DFT results

1. ILiO₃ (P6₃): DFT-PBEsol (remark: doubtful) formation energy per atom -1.1 eV atom⁻¹ [experiment: formation enthalpy = -120.31 kcal/mol (298 K)]
2. ordered CuI₀.₇₅Cl₀.₂₅ (P-43m): DFT-PBEsol formation energy per atom -0.3 eV atom⁻¹
3. GeHf₃ (Pm-3n): DFT-PBE formation energy per atom -0.2 eV atom⁻¹
4. Si₅Sn (I-4m2): PET-MAD-S 1.6 (machine-learned potential) formation energy per atom 0.1 eV atom⁻¹